* Co replacing Si at the (110) twin boundary in NiSi with the MnP structure, one solute per 0.68 nm² of boundary area: RPBE (remark: not checked against measurements) segregation energy from a substitutional site in bulk NiSi (negative if bound) (most stable site) -0.95 eV
* gas-phase dissociative ionization e⁻ + TiMeCl3 → TiMeCl2⁺ + Cl + 2 e⁻: PBE0-D3(BJ)//ωB97X-D3(BJ) (remark: not checked against measurements) thermochemical threshold energy at 0 K 12.40 eV